Computed values

Li3Eu2NbC4 (#15) was studied in PBE+U, where its magnetic moment equals 0.00 μB per atom.

Within r2SCAN+rVV10, silicon carbide (#194) (remark: doubtful: it includes the strain energy of another functional's geometry) is found to have an energy relative to the R3m structure of 840.1 meV/atom.